La$_{3}$Co$_{3}$Sb (P6$_{3}$/m, no. 176) by N12 => electronic density of states near the Fermi level (within about 0.4 eV) 1.404 states/eV per atom, spin polarisation of the electronic states near the Fermi level -22.43 %, largest atomic spin magnetic moment 0.503 Bohr magnetons
Sc$_{2}$Co$_{3}$Al, slab cut parallel to the (10-10) plane, approximately 9 Å thick, indexed in the unit cell of the ordered structure by PBEsol => electronic density of states near the Fermi level (within about 0.2 eV) 1.215 states/eV per atom, spin polarisation of the electronic states near the Fermi level -17.48 %, largest atomic spin magnetic moment 0.939 Bohr magnetons
HfZr$_{2}$S$_{4}$Se$_{2}$ (P3m1, no. 156), La$_{Hf}$ defect, 1/4 substitution by r²SCAN+D3(BJ) (remark: doubtful) => calculated width of the largest electronic gap close to E$_{F}$ 0.541 eV
MnSi$_{2}$ (I4/mmm, no. 139) by HSE06 => electronic density of states near the Fermi level (within about 0.4 eV) 0.147 states/eV per atom, spin polarisation of the electronic states near the Fermi level 81.48 %, largest atomic spin magnetic moment 1.329 Bohr magnetons
MnFe$_{3}$Co$_{3}$ (R3m, no. 160) by MACE-MPA-0 (machine-learned potential) => lowest Γ-point phonon frequency excluding acoustic modes (imaginary reported as negative) 46.63 cm^-1
Ti$_{2}$Ga(001) surface (Cmcm, no. 63), 9.1 Å slab by r²SCAN+SOC (remark: doubtful: it includes the strain energy of another functional's geometry) => surface energy 1.98 J/m2
Mo$_{3}$WO$_{8}$F$_{8}$ (Imm2, no. 44) by r²SCAN+rVV10 => m$_{e}$* 0.85 m0
ScNbO$_{4}$ (C2/c, no. 15) by PBEsol (remark: without LO-TO splitting) => highest Γ-point phonon frequency 794 cm^-1
Ag$_{2}$PdF$_{4}$, slab cut parallel to the (010) plane, around 9 Å in thickness, indices relative to the ordered structure's axes, outermost F exchanged for Br by LDA => calculated bandgap energy 0.97 eV
Ca$_{3}$Pt$_{2}$Ga$_{4}$ (C2/m, no. 12), Co$_{Pt}$ defect, 1/6 substitution by r2SCAN => electronic density of states near the Fermi level (within about 0.4 eV) 0.506 states/eV per atom
W$_{2}$V$_{2}$S$_{5}$Se$_{3}$ (P3m1, no. 156), Sb$_{W}$ defect (site 2 of 2), 1/6 substitution by rVV10 => electronic density of states near the Fermi level (within about 0.4 eV) 0.363 states/eV per atom, spin polarisation of the electronic states near the Fermi level -26.87 %, total magnetization of the cell 5.179 Bohr magnetons, largest atomic spin magnetic moment 0.863 Bohr magnetons
NbPd$_{2}$, slab cut parallel to the (010) plane, ≈10-Å-thick layer by r2SCAN => electron work function 4.38 eV